Calculated properties

## AgCu₂ [Cm]
DFT (LDA) results
density of states within about 0.4 eV of the Fermi level: 0.290 states/eV per atom